DFT results

Compound  Symmetry  Functional  Theoretical smallest direct gap [eV]
C9H5N  No. 2  r2SCAN+D3(BJ)  3.161
Sb2Se2Te  No. 166  optB88-vdW  0.216